Formula	Space group	Case	Functional	Remark	Result
Hf4SSe4Te3	P1	neutral Hf vacancy (next to 2 S and 4 Se), 24-atom cell	MGGAC	doubtful: the cell, or its vacuum, may be too small for this result	density of states within about 0.4 eV of the Fermi level 0.326 states/eV per atom
MgNi3	P63/mmc	(0001) surface, 8.2 Å film	GGA-PBEsol	-	density of states within about 0.2 eV of the Fermi level 1.193 states/eV per atom; spin polarisation near the Fermi level -59.00 %; largest spin moment on one atom 0.505 μB
Cu3Au-type Pt3In	-	Y(In), 12.5% Y	TASK	-	density of states within about 0.4 eV of the Fermi level 0.636 states/eV per atom
ZrAuGa	P-6m2	(11-20) surface, 6.5 Å film	HISS	doubtful: it includes the strain energy of another functional's geometry	surface energy 1.93 J/m²